Simulation summary

the second intermediate of the SiF3–OSiH3 cluster (modelling SiO2) during hydrolytic cleavage of its Si–O bond in water (1 further explicit water, in pure water, associative path; at this point: adduct) was studied in B3LYP-D4/C-PCM, where its Si–O distance to the leaving group equals 1.877 Å. Within r2SCAN meta-GGA, an O atom (bonded to 1 In, 1 Ga and 1 Zn; 3.82 Å from the defect) at an O vacancy (charge +2; the missing O was bonded to 1 In and 2 Ga; nearest metals Ga at 2.0 Å, In at 2.6 Å, Zn at 2.8 Å, Ga at 2.8 Å and Ga at 3.2 Å) in amorphous InGaZnO4 of low density (5.24 g/cm³) (remark: such values missed their lab check; a learned potential made the glass; includes a lasting rearrangement of the glass) is found to have a ¹⁷O quadrupolar coupling constant C_Q of 5.16 MHz and an asymmetry parameter η of the electric field gradient tensor of 0.28. The reaction N-H* + AlHMe2 → N-AlMe2* + H2 (first ligand exchange) on (0001)-oriented beta-Si3N4 with surface concentrations of 6.0 NH2/nm2 and 6.0 NH/nm2 (1.50 nm² cell) was studied in RPBE//r2SCAN+rVV10 (remark: r2SCAN+rVV10 missed its lab check on barriers), where its activation energy from the adsorbed state equals 1.39 eV, its ΔE‡ relative to separated reactants equals 0.60 eV and its reverse activation energy relative to the adsorbed products equals 1.12 eV. An O atom (bonded to 3 Ga; 2.43 Å from the defect) (the higher in coupling of 2 such) at an O vacancy (charge +2; the missing O was bonded to 1 In and 2 Ga; nearest metals Ga at 2.2 Å, Ga at 2.4 Å, Ga at 2.8 Å, Ga at 2.8 Å and In at 2.9 Å) in indium gallium oxide (amorphous, 1 In per 5 Ga) was studied in r2SCAN meta-GGA (remark: such values missed their lab check; a learned potential made the glass), where its ¹⁷O quadrupolar coupling constant C_Q equals 6.01 MHz and its asymmetry parameter η of the electric field gradient tensor equals 0.32. Within optB86b-vdW, a parallel bilayer of CdI2-type ZnBr2 on PtSe2 in AbC BcA stacking (sites lettered from the bottom, anions in capitals, strained to a common lattice) (remark: not checked against measurements; sensitive to the choice of valence shells) is found to have a stacking energy relative to AbC AbC of -0.98 meV per unit cell and a vdW gap d_vdW (atomic plane to atomic plane) of 3.165 Å. Within LAK on r2SCAN geometries, an O atom (bonded to 1 In and 2 Ga; to 2 In and 2 Ga without the defect; 3.05 Å from the defect) at an O vacancy holding one H (charge +1; as H on metal; the missing O was bonded to 2 In and 1 Ga; nearest metals Ga at 1.8 Å, In at 2.1 Å, In at 2.6 Å, In at 3.2 Å and In at 3.7 Å) in amorphous multicomponent oxide with In, Ga and Zn cations in a mole ratio of 3:1:1 (remark: such values missed their lab check; a learned potential made the glass) is found to have a ¹⁷O quadrupolar coupling constant C_Q of 4.75 MHz. the reaction Ru(CH2CHCH2)2(cod)* → Ru(cyclo[CCH2CH2CHCHCH2CH2CH])(CH2CHCH2)2* + H* on Ru(0001) precovered with 7.5 O per nm² (1.59 nm² cell, cod: 1,5-cyclooctadiene) was studied in RPBE//rev-vdW-DF2 (remark: the barrier may be too high, as the path starts above the reactants' lowest state; the reactant is unbound in this method, so this means little), where its forward activation barrier from the adsorbed reactant equals 1.96 eV. Within rev-vdW-DF2, the reaction Ta((CH3)3CN)(N(CH3)2)2(NH2)* → Ta((CH3)3CN)(N(CH3)2)(NH2)* + N(CH3)2* on N-terminated ε-TaN(10-11) is found to have a tantalum-nitrogen distance in the activated complex (bond being broken) of 3.76 Å, an imaginary frequency of the transition state (magnitude, rigid slab) of 65 cm^-1, a net adsorbate charge at the transition state from Bader analysis of -0.76 e and a ΔE_ZPE‡ for the forward reaction of -0.09 eV. An In atom (bonded to 5 O; 3.66 Å from the defect) at an O vacancy (charge +2; the missing O was bonded to 2 In and 1 Zn; nearest metals In at 2.3 Å, Zn at 2.6 Å, Zn at 2.8 Å, In at 2.9 Å and Zn at 3.2 Å) in amorphous multicomponent oxide with In, Ga and Zn cations in a mole ratio of 2:1:2 was studied in r2SCAN meta-GGA (remark: such values missed their lab check, which had only other elements; a learned potential made the glass), where its ¹¹⁵In nuclear quadrupole coupling constant (C_Q) equals 278 MHz and its asymmetry parameter η of the electric field gradient tensor equals 0.37. interstitially incorporated W in amorphous SiO2 (charge 0, mean over cells' lowest sites) was studied in r2SCAN meta-GGA (remark: this method missed its lab check; a learned potential made the glass), where its shortest interatomic distance from W equals 1.81 Å. SiCl4 adsorbed on the silicon-terminated (112) face of tetragonal MoSi2 already covered with 5.6 iodine atoms per square nanometer (1.24 nm² cell) was studied in rev-vdW-DF2 (remark: this method missed its lab check on clean surfaces; the surface itself rearranges), where its E_ads (negative if bound) equals -0.30 eV and its change in adsorbate binding energy from the clean surface (positive = weakened, negative = strengthened) equals 0.11 eV. A Ga atom (bonded to 4 O; 3.55 Å from the defect) at interstitial H (charge -1; as a hydroxyl; nearest metals Ga at 2.4 Å, Zn at 2.6 Å, In at 3.0 Å, Ga at 3.1 Å and Ga at 3.5 Å) in amorphous multicomponent oxide with In, Ga and Zn cations in a mole ratio of 1:2:1 was studied in LAK on r2SCAN geometries (remark: such values missed their lab check; a learned potential made the glass; it may ionize in a larger cell; metals trap two of the electrons, and in HSE06 such forms are almost never as stable as charge +1; the sign means little, as η is near 1), where its ⁷¹Ga C_Q equals 11.7 MHz. Within a collision-limit estimate on ωB97M-V//PBE0-D3(BJ), the gas-phase reaction NbCl5(PH3) → NbCl5 + PH3 (remark: not checked against measurements) is found to have a log10 of the upper-bound first-order rate constant (s⁻¹) in the high-pressure limit at 200 °C of 11.3 and a log10 of the upper-bound first-order rate constant (s⁻¹) in the high-pressure limit at 300 °C of 12.3. Al(CH3)* dissociation into Al* and CH3* on Pt(111) was studied in harmonic transition-state theory on RPBE//rev-vdW-DF2 (remark: a much lower path may exist), where its log10 of the forward rate constant in s⁻¹ at 200 °C equals -3.8, its log10 of the forward rate constant in s⁻¹ at 300 °C equals -1.0, its log10 of the forward rate constant in s⁻¹ at 400 °C equals 0.9 and its log10 of the reverse rate constant in s⁻¹ at 300 °C, per site at unit coverages equals 7.5. Within r2SCAN meta-GGA, an O atom (bonded to 1 Ga and 2 Zn; 3.47 Å from the defect) at an O vacancy (charge 0; the missing O was bonded to 4 Zn; nearest metals Zn at 1.8 Å, Zn at 1.8 Å, Zn at 1.9 Å, Zn at 3.0 Å and Ga at 3.3 Å) in amorphous Ga-Zn oxide (Ga:Zn = 1:1) (remark: not checked against measurements; a learned potential made the glass; with the core hole its sign may differ) is found to have a ΔEB(O 1s, initial state) with respect to the pristine-film O average of -0.42 eV and an initial-state oxygen 1s core-electron binding energy minus that of the same atom without the defect of -0.02 eV. Within B3LYP-D4/C-PCM with no outer waters, aqueous [TaO(C2H3O2)(OH)4]²⁻ (distorted octahedral, singlet, ligand bound by 1 carboxyl O; ligand, in any protonation state: acetate) is found to have a distance from the Ta center to the coordinated carboxyl oxygen of 2.354 Å, a tantalum–oxo bond distance of 1.794 Å, a shortest distance from Ta to a coordinated hydroxide oxygen of 1.995 Å and a longest Ta–OH bond length of 2.056 Å.